{"formula": "tetragonal Ga2Sr4C", "sg": "I41/amd", "xc": "AM05", "DOS near EF (about ±0.4 eV) [states/eV per atom]": 0.926}
{"formula": "cubic CrPbCs2Cl6", "sg": "Fm-3m", "case": "spin-polarized, FM", "xc": "DFT-r2SCAN", "DOS near EF (about ±0.4 eV) [states/eV per atom]": 0.218, "spin polarization P close to the Fermi level [%]": 100, "largest local spin magnetic moment μ_spin [μ_B]": 3.723}
{"formula": "monoclinic Ga3Co6Fe", "sg": "P21/m", "case": "uniaxial strain ∥ [100]: +1.5%", "xc": "DFT-r2SCAN", "DOS near EF (about ±0.4 eV) [states/eV per atom]": 0.488, "spin polarization P close to the Fermi level [%]": -30.44, "largest local spin magnetic moment μ_spin [μ_B]": 3.062, "strain energy per atom [meV per atom]": 1.933, "σ (uniaxial, tension positive) [GPa]": 3.429}
{"formula": "monoclinic SnGe5", "sg": "P21/m", "case": "biaxially strained by +1.5% in the (001) plane", "xc": "DFT-r2SCAN", "DOS near EF (about ±0.4 eV) [states/eV per atom]": 0.054, "strain energy per atom [meV per atom]": 4.325, "direction-averaged in-plane stress σip (positive for tension) [GPa]": 2.042}
{"formula": "monoclinic ordered Hf0.75Zr0.25PdGe", "sg": "Cm", "case": "uniaxial strain ∥ [100]: +1%", "xc": "optPBE-vdW", "DOS near EF (about ±0.4 eV) [states/eV per atom]": 0.266}
{"formula": "tetragonal ordered MnPt5As0.5P0.5", "sg": "I4/mmm", "case": "antiferromagnetic order between adjacent (101) planes", "xc": "DFT-PBEsol", "DOS near EF (about ±0.4 eV) [states/eV per atom]": 0.591, "largest local spin magnetic moment μ_spin [μ_B]": 3.975, "E − EFM (FM-initialized reference) [meV per Mn atom]": 86.60}
{"formula": "orthorhombic ordered Hf0.5Zr0.5V3Ge2", "sg": "Amm2", "case": "biaxially strained by -1.2% in the (001) plane", "xc": "DFT-PBEsol", "remark": "doubtful: the average over energy may be far from the value at the Fermi level itself, and can even change the other way", "DOS near EF (about ±0.4 eV) [states/eV per atom]": 0.548}
{"formula": "rhombohedral Sn4Ti6Zr", "sg": "R-3m", "case": "biaxially strained by -2% in the (0001) plane", "xc": "MS1", "DOS near EF (about ±0.4 eV) [states/eV per atom]": 0.946}
{"formula": "orthorhombic Co6Hf3B3Si2Ge", "sg": "Fmm2", "case": "biaxially strained by -2.25% in the (001) plane", "xc": "DFT-r2SCAN", "DOS near EF (about ±0.4 eV) [states/eV per atom]": 0.443, "strain energy per atom [meV per atom]": 15.78, "direction-averaged in-plane stress σip (positive for tension) [GPa]": -9.882}
{"formula": "tetragonal Al3Co2Fe", "sg": "I4/mmm", "xc": "DFT-HSE06", "DOS near EF (about ±0.4 eV) [states/eV per atom]": 0.209, "GH [GPa]": 152.9, "Young's modulus E in the Hill approximation [GPa]": 366.8, "elastic modulus C11 [GPa]": 414.8, "elastic modulus C12 [GPa]": 84.81, "elastic modulus C13 [GPa]": 109.6}
{"formula": "monoclinic Au2GeO3", "sg": "P21/m", "xc": "DFT (LDA)", "DOS near EF (about ±0.4 eV) [states/eV per atom]": 0.158}
{"formula": "orthorhombic Rh2USi2", "sg": "Fmmm", "case": "biaxially strained by +0.75% in the (110) plane", "experimental value": "unstrained Rh2USi2 (ThCr2Si2 type, I4/mmm): ordered moment = 1.95 μB (for U)", "xc": "DFT-r2SCAN", "DOS near EF (about ±0.4 eV) [states/eV per atom]": 0.574, "largest local spin magnetic moment μ_spin [μ_B]": 2.257}
{"formula": "cubic VHfBaSrO6", "sg": "F-43m", "case": "without spin polarization", "xc": "DFT (LDA)", "DOS near EF (about ±0.4 eV) [states/eV per atom]": 0.388}
{"formula": "orthorhombic ordered Ta0.25Nb0.75Ni2Cu", "sg": "Fmm2", "case": "at a pressure of 10 GPa", "xc": "MS0", "DOS near EF (about ±0.4 eV) [states/eV per atom]": 0.531}
{"formula": "trigonal ordered Hf0.6Ti0.4Se1.8Te0.2", "sg": "P3m1", "case": "uniaxial strain ∥ [11-20]: -4.5%", "xc": "r2SCAN+D3(BJ)", "remark": "doubtful: the average over energy may be far from the value at the Fermi level itself, and can even change the other way", "DOS near EF (about ±0.4 eV) [states/eV per atom]": 0.203}
{"formula": "tetragonal CoFeSn2Zr2", "sg": "P4212", "xc": "DFT-PBEsol", "DOS near EF (about ±0.4 eV) [states/eV per atom]": 0.706, "spin polarization P close to the Fermi level [%]": -27.92, "largest local spin magnetic moment μ_spin [μ_B]": 1.233}
{"formula": "tetragonal Mo4WSi3", "sg": "I4/mcm", "xc": "mBEEF", "DOS near EF (about ±0.4 eV) [states/eV per atom]": 0.632}
{"formula": "Pt6Co5Si", "sg": "Cmmm", "xc": "HISS", "DOS near EF (about ±0.4 eV) [states/eV per atom]": 0.252, "spin polarization P close to the Fermi level [%]": -21.42, "largest local spin magnetic moment μ_spin [μ_B]": 2.477}
{"formula": "monoclinic W4TiNbCN5", "sg": "Pm", "xc": "r2SCAN+rVV10", "DOS near EF (about ±0.4 eV) [states/eV per atom]": 0.302}
{"formula": "hexagonal In9Ir2Sr", "sg": "P6/mmm", "case": "(11-20) biaxial strain, ε∥ = +2.4%, ε⊥ = 0", "xc": "SG4", "DOS near EF (about ±0.4 eV) [states/eV per atom]": 0.344}
{"formula": "MgCdRh8Zn4Ge2", "sg": "I4/mmm", "xc": "WC", "DOS near EF (about ±0.4 eV) [states/eV per atom]": 0.356}
{"formula": "PbSnO3", "sg": "Fd-3m", "case": "at 6 GPa", "xc": "OFR2", "DOS near EF (about ±0.4 eV) [states/eV per atom]": 0.606}
{"formula": "tetragonal Al4NiCo5Ti2", "sg": "I4/mmm", "case": "uniaxial strain ∥ [001]: +0.5%", "xc": "HISS", "remark": "doubtful: the cells may differ in a second way, such as a distortion that only some of them made, so their differences needn't come from the stated change", "DOS near EF (about ±0.4 eV) [states/eV per atom]": 0.356, "strain energy per atom [meV per atom]": -6.161, "σ (uniaxial, tension positive) [GPa]": -7.092}
{"formula": "tetragonal Al2CuNiRu2", "sg": "P4mm", "xc": "LDA (VWN)", "DOS near EF (about ±0.4 eV) [states/eV per atom]": 0.855}